Computed values

Crystal, System, Theory, Remark, Result
amorphous ternary oxide containing indium and zinc in a mole ratio of 5 to 1, "O atom (bonded to 4 In; 3.04 Å from the defect) at an O vacancy (charge 0; the missing O was bonded to 3 In; nearest metals In at 1.6 Å, In at 1.9 Å, In at 2.1 Å, In at 3.6 Å and In at 3.6 Å)", LAK on r2SCAN geometries, "such values missed their lab check; a learned potential made the glass; the sign means little, as η is near 1", C_Q (e²qQ/h) of ¹⁷O -2.11 MHz
am-Ga2O3, "O atom (bonded to 3 Ga; 3.81 Å from the defect) at interstitial H (charge -1; as a hydroxyl; nearest metals Ga at 2.5 Å, Ga at 2.5 Å, Ga at 2.7 Å, Ga at 2.9 Å and Ga at 3.1 Å)", LAK on r2SCAN geometries, such values missed their lab check; a learned potential made the glass; metals trap two of the electrons, C_Q (e²qQ/h) of ¹⁷O 5.36 MHz
amorphous ternary oxide containing gallium and zinc in a mole ratio of 5 to 1, "O atom (bonded to 3 Ga at 1.84 to 2.00 Å), defect-free quenched configuration #5", LAK on r2SCAN geometries, such values missed their lab check; a learned potential made the glass, C_Q (e²qQ/h) of ¹⁷O 5.24 MHz
"In-Ga-Zn oxide (amorphous, 1:2:1 metal atomic ratio)", "O atom (bonded to 2 In and 2 Ga; 3.45 Å from the defect) at an O vacancy with one H 3.9 Å away (charge -1; as H on metal; the missing O was bonded to 1 In, 2 Ga and 1 Zn; the metals nearest to the vacant site are Ga at 1.8 Å, In at 2.0 Å, In at 2.2 Å, Zn at 2.5 Å and In at 3.2 Å)", r2SCAN meta-GGA, "such values missed their lab check; a learned potential made the glass; the structure isn't a minimum in HSE06; metals trap two of the electrons, and in HSE06 such forms are almost never as stable as charge +1", C_Q (e²qQ/h) of ¹⁷O 3.58 MHz; asymmetry η_Q of the quadrupole coupling tensor 0.56
amorphous ternary oxide containing indium and zinc in a mole ratio of 1 to 5, "O atom (bonded to 4 Zn; 2.58 Å from the defect) at an O vacancy holding two H (charge +2; as one H on metal and a hydroxyl; the missing O was bonded to 4 Zn; nearest metals Zn at 1.9 Å, Zn at 2.0 Å, Zn at 2.2 Å, Zn at 2.4 Å and Zn at 2.7 Å)", LAK on r2SCAN geometries, such values missed their lab check; a learned potential made the glass, C_Q (e²qQ/h) of ¹⁷O -2.91 MHz
amorphous In-Ga-Zn oxide (In:Ga:Zn = 4:1:1), "O atom (bonded to 3 In; 3.23 Å from the defect) at an O vacancy (charge 0; the missing O was bonded to 4 In; nearest metals In at 1.6 Å, In at 1.9 Å, In at 2.0 Å, In at 2.7 Å and In at 3.6 Å)", r2SCAN meta-GGA, such values missed their lab check; a learned potential made the glass, C_Q (e²qQ/h) of ¹⁷O 5.36 MHz; asymmetry η_Q of the quadrupole coupling tensor 0.38
"In-Ga-Zn oxide (amorphous, 3:1:1 metal atomic ratio)", "O atom (bonded to 2 In and 1 Ga at 1.86 to 2.08 Å), defect-free quenched configuration #7", r2SCAN with semicore states, such values missed their lab check; a learned potential made the glass, C_Q (e²qQ/h) of ¹⁷O 6.23 MHz
amorphous In-Ga-Zn oxide (In:Ga:Zn = 3:2:1), "O atom (bonded to 2 In and 1 Ga; 3.65 Å from the defect) at an O vacancy holding one H (charge -1; as H on metal; the missing O was bonded to 1 In, 1 Ga and 2 Zn; nearest metals Ga at 1.8 Å, Zn at 1.8 Å, In at 2.4 Å, Zn at 2.4 Å and Ga at 2.6 Å)", LAK on r2SCAN geometries, "such values missed their lab check; a learned potential made the glass; it may ionize in a larger cell; metals trap two of the electrons, and in HSE06 such forms are almost never as stable as charge +1", C_Q (e²qQ/h) of ¹⁷O 3.23 MHz
amorphous ternary oxide containing gallium and zinc in a mole ratio of 1 to 1, "O atom (bonded to 1 Ga and 2 Zn; 2.58 Å from the defect) at interstitial H (charge -1; as H on metal; nearest metals Zn at 1.6 Å, Zn at 2.0 Å, Zn at 3.2 Å, Ga at 3.2 Å and Zn at 3.5 Å)", LAK on r2SCAN geometries, such values missed their lab check; a learned potential made the glass; usually not the lowest form at this charge, C_Q (e²qQ/h) of ¹⁷O 4.58 MHz
amorphous In-Ga oxide (In:Ga = 1:2), "O atom (bonded to 3 In and 1 Ga; 2.93 Å from the defect) at an O vacancy (charge +2; the missing O was bonded to 2 In and 1 Ga; nearest metals Ga at 2.0 Å, In at 2.1 Å, In at 2.5 Å, In at 3.0 Å and In at 3.2 Å)", LAK on r2SCAN geometries, such values missed their lab check; a learned potential made the glass, C_Q (e²qQ/h) of ¹⁷O 2.76 MHz
amorphous ternary oxide containing gallium and zinc in a mole ratio of 1 to 2, "O atom (bonded to 1 Ga and 3 Zn; 3.18 Å from the defect) at an O vacancy with one H 3.9 Å away (charge -1; as H on metal; the missing O was bonded to 4 Zn; the metals nearest to the vacant site are Zn at 1.6 Å, Zn at 1.8 Å, Zn at 1.9 Å, Zn at 2.1 Å and Zn at 2.9 Å)", HSE06 on r2SCAN geometries, "such values missed their lab check; a learned potential made the glass; it may ionize in a larger cell; metals trap two of the electrons, and in HSE06 such forms are almost never as stable as charge +1; the sign means little, as η is near 1", C_Q (e²qQ/h) of ¹⁷O 3.24 MHz
"In-Ga-Zn oxide (amorphous, 2:3:1 metal atomic ratio)", "O atom (bonded to 3 In and 1 Zn at 2.06 to 2.33 Å), defect-free quenched configuration #4", r2SCAN with semicore states, such values missed their lab check; a learned potential made the glass, C_Q (e²qQ/h) of ¹⁷O 2.62 MHz
amorphous ternary oxide containing gallium and zinc in a mole ratio of 2 to 1, "O atom (bonded to 2 Ga and 1 Zn; 1.87 Å from the defect) at interstitial H (charge -1; as a hydroxyl; nearest metals Ga at 2.4 Å, Zn at 2.5 Å, Zn at 2.6 Å, Zn at 2.6 Å and Ga at 2.7 Å)", HSE06 on r2SCAN geometries, such values missed their lab check; a learned potential made the glass; metals trap two of the electrons; includes a lasting rearrangement of the glass, C_Q (e²qQ/h) of ¹⁷O 5.31 MHz
amorphous ternary oxide containing indium and zinc in a mole ratio of 2 to 1, "O atom (bonded to 3 In and 1 Zn at 2.04 to 2.24 Å), defect-free quenched configuration #8", LAK on r2SCAN geometries, such values missed their lab check; a learned potential made the glass, C_Q (e²qQ/h) of ¹⁷O 1.27 MHz
amorphous ternary oxide containing indium and gallium in a mole ratio of 1 to 5, "O atom (bonded to 3 Ga at 1.87 to 1.88 Å), defect-free quenched configuration #3", r2SCAN with semicore states, such values missed their lab check; a learned potential made the glass, C_Q (e²qQ/h) of ¹⁷O 6.14 MHz
am-InGaZnO4, "O atom (bonded to 2 In, 1 Ga and 1 Zn; 3.65 Å from the defect) at an O vacancy holding one H (charge -1; as H on metal; the missing O was bonded to 1 In, 1 Ga and 1 Zn; nearest metals Ga at 1.7 Å, Zn at 1.7 Å, In at 2.4 Å, Ga at 2.6 Å and In at 2.9 Å)", r2SCAN meta-GGA, "such values missed their lab check; a learned potential made the glass; it may ionize in a larger cell; metals trap two of the electrons, and in HSE06 such forms are almost never as stable as charge +1", C_Q (e²qQ/h) of ¹⁷O 1.32 MHz; asymmetry η_Q of the quadrupole coupling tensor 0.60
"In-Ga-Zn oxide (amorphous, 2:1:3 metal atomic ratio)", "O atom (bonded to 2 In, 1 Ga and 1 Zn; 3.02 Å from the defect) at interstitial H (charge -1; as a hydroxyl; nearest metals Zn at 2.5 Å, Zn at 2.5 Å, In at 2.7 Å, Ga at 2.7 Å and Zn at 3.2 Å)", HSE06 on r2SCAN geometries, "such values missed their lab check; a learned potential made the glass; it may ionize in a larger cell; metals trap two of the electrons, and in HSE06 such forms are almost never as stable as charge +1", C_Q (e²qQ/h) of ¹⁷O 3.11 MHz
amorphous ternary oxide containing gallium and zinc in a mole ratio of 1 to 5, "O atom (bonded to 1 Ga and 3 Zn at 1.95 to 2.03 Å), defect-free quenched configuration #3", LAK on r2SCAN geometries, such values missed their lab check; a learned potential made the glass, C_Q (e²qQ/h) of ¹⁷O 1.95 MHz
amorphous In-Ga-Zn oxide (In:Ga:Zn = 1:3:2), "O atom (bonded to 1 In, 1 Ga and 1 Zn; 2.35 Å from the defect) at interstitial H (charge +1; as a hydroxyl; nearest metals Ga at 2.5 Å, Ga at 2.5 Å, Ga at 3.3 Å, Zn at 3.4 Å and Ga at 3.5 Å)", r2SCAN meta-GGA, such values missed their lab check; a learned potential made the glass, C_Q (e²qQ/h) of ¹⁷O 4.53 MHz; asymmetry η_Q of the quadrupole coupling tensor 0.25
"In-Ga-Zn oxide (amorphous, 2:1:2 metal atomic ratio)", "O atom (bonded to 1 In, 1 Ga and 1 Zn; 3.25 Å from the defect) at an O vacancy with one H 2.2 Å away (charge -1; as H on metal; the missing O was bonded to 3 In and 1 Ga; the metals nearest to the vacant site are Ga at 1.6 Å, In at 2.2 Å, In at 2.5 Å, In at 2.5 Å and Ga at 3.4 Å)", HSE06 on r2SCAN geometries, "such values missed their lab check; a learned potential made the glass; it may ionize in a larger cell; metals trap two of the electrons, and in HSE06 such forms are almost never as stable as charge +1", C_Q (e²qQ/h) of ¹⁷O 5.31 MHz
amorphous ternary oxide containing indium and zinc in a mole ratio of 1 to 3, "O atom (bonded to 3 In and 1 Zn; to 2 In and 2 Zn without the defect; 3.13 Å from the defect) at an O vacancy holding one H (charge +1; as H on metal; the missing O was bonded to 3 In and 1 Zn; nearest metals In at 2.0 Å, In at 2.3 Å, Zn at 2.6 Å, In at 2.7 Å and In at 3.6 Å)", r2SCAN meta-GGA, "such values missed their lab check; a learned potential made the glass; the sign means little, as η is near 1", C_Q (e²qQ/h) of ¹⁷O -2.95 MHz; asymmetry η_Q of the quadrupole coupling tensor 0.95
amorphous In-Ga-Zn oxide (In:Ga:Zn = 1:3:6), "O atom (bonded to 1 In, 1 Ga and 2 Zn; 2.79 Å from the defect) at interstitial H (charge -1; as H on metal; nearest metals Zn at 1.6 Å, Zn at 1.8 Å, Ga at 2.5 Å, Zn at 3.1 Å and In at 3.2 Å)", LAK on r2SCAN geometries, such values missed their lab check; a learned potential made the glass; usually not the lowest form at this charge, C_Q (e²qQ/h) of ¹⁷O 1.48 MHz
amorphous ternary oxide containing indium and zinc in a mole ratio of 1 to 2, "O atom (bonded to 2 In and 2 Zn; 3.38 Å from the defect) at an O vacancy with one H 2.5 Å away (charge -1; as H on metal; the missing O was bonded to 1 In and 3 Zn; the metals nearest to the vacant site are In at 1.6 Å, Zn at 1.8 Å, Zn at 1.8 Å, Zn at 2.1 Å and In at 3.4 Å)", HSE06 on r2SCAN geometries, "such values missed their lab check; a learned potential made the glass; it may ionize in a larger cell; metals trap two of the electrons, and in HSE06 such forms are almost never as stable as charge +1", C_Q (e²qQ/h) of ¹⁷O -3.70 MHz
amorphous ternary oxide containing indium and gallium in a mole ratio of 2 to 1, "O atom (bonded to 3 In and 2 Ga; 3.36 Å from the defect) at an O vacancy (charge 0; the missing O was bonded to 2 In and 2 Ga; nearest metals Ga at 1.6 Å, Ga at 1.7 Å, In at 2.6 Å, In at 2.8 Å and Ga at 3.4 Å)", r2SCAN meta-GGA, such values missed their lab check; a learned potential made the glass; includes a lasting rearrangement of the glass, C_Q (e²qQ/h) of ¹⁷O 2.19 MHz; asymmetry η_Q of the quadrupole coupling tensor 0.55